DFT results

According to DFT (LDA), ordered In0.5Ga0.5S (space group P63mc) (remark: doubtful: it includes the strain energy of another functional's geometry) has a formation energy from the elements of -0.6 eV atom⁻¹.